* Mg_Ga with added H near the a-SiO₂/a-InGaZnO₄ interface, 2.7 angstroms inside the InGaZnO₄ (amorphous) from interface 1: HSE06 (remark: one site in one model; shallow levels aren't counted) stable defect charge at E_F − E_V = 0, with E_V that of a-InGaZnO₄ 2 e, q at E_F = E_CBM of amorphous InGaZnO₄ 0.00 e